## h-BN (space group #194), C_N-Si_B, at the measured lattice, charge +1, spin 1/2, about Cs symmetry, nucleus: B with 3 N at 1.44 to 1.46 Å, 2.79 Å from the atom with the most spin
DD-PBE0 on HSE06 geometries results
isotropic component of the boron-11 hyperfine interaction: -1.61 MHz
dipolar hyperfine coupling T of ¹¹B (A∥ = a_iso + 2T): 0.58 MHz
boron-11 quadrupole coupling constant (QCC): 3.78 MHz
net unpaired spin inside the atomic Voronoi polyhedron: 0.008 electrons